formula, space group, functional, heat of formation [eV atom⁻¹]
HfSiC2, P3m1, PBEsol, -0.10
Nb2CS MAX phase, P63/mmc, PBEsol, -0.95